Calculated properties

Within PBEsol, silicon replacing rhodium at the 60-degree (1/2)⟨110⟩ dislocation in Rh in Fm-3m (Burgers vector 1/2⟨110⟩, line along ⟨110⟩, glide plane (111), one defect per 8.0 Å of line) is found to have a nearest-neighbor distance of Si at the dislocation core of 2.45 Å, a Löwdin Q(Si), core site of -0.20 e, a distance of the lowest-energy site from the dislocation core centre of 3.0 Å and a ΔV/V (Voronoi) of its most favorable site in the clean core of -2.5 %.
Substitutional Si on the Ta site at the 1/2⟨111⟩ screw dislocation in Ta in Im-3m (Burgers vector 1/2⟨111⟩, line along ⟨111⟩, one defect per 8.5 Å of line) was studied in PBEsol, where its nearest-neighbor distance of Si in the bulk equals 2.82 Å and its Löwdin atomic charge on Si (bulk) equals -0.32 e.
Si on Ga's site at the threading edge (a-type) dislocation in GaN in P63mc (Burgers vector 1/3⟨11-20⟩, line along [0001], glide plane (1-100), core structure: 8 ring, one defect per 10.4 Å of line) was studied in r2SCAN, where its nearest-neighbour distance of Si in the bulk, charge state +1 equals 1.78 Å and its Löwdin charge of Si in the bulk, charge state +1 equals 1.46 e.
Si on Co's site at the prismatic ⟨a⟩ edge dislocation in Co in P63/mmc (Burgers vector 1/3⟨11-20⟩, line along [0001], glide plane (1-100), one defect per 8.2 Å of line) was studied in RPBE, where its nearest-neighbor distance of Si at the dislocation core equals 2.31 Å, its Löwdin Q(Si), core site equals -0.66 e, its Hirshfeld-projected atomic moment of silicon at the dislocation core equals 0.10 Bohr magnetons, its distance of the lowest-energy site from the dislocation core centre equals 2.2 Å and its ΔV/V (Voronoi) of its most favorable site in the clean core equals -3.0 %.